monoclinic Ga₂Se₂S₃ [Cm] by r2SCAN (remark: doubtful: the cell and its end members may not have kept one structure) => energy relative to the composition-weighted average of Ga₂Se₅ and Ga₂S₅ in their I4/m forms -55.65 meV atom⁻¹
tetragonal Ga₂SeS₄ [I4/m] by LC-ωPBE (remark: doubtful: it includes the strain energy of another functional's geometry) => energy relative to the composition-weighted average of Ga₂Se₅ and Ga₂S₅ in their I4/m forms -113.5 meV atom⁻¹